Simulation summary

Formula & Space group & Method & Average volume per atom [A^3/atom] \\
\hline
InGa2N2Sb & #156 & PET-OMAD-S (machine-learned potential) & 16.8 \\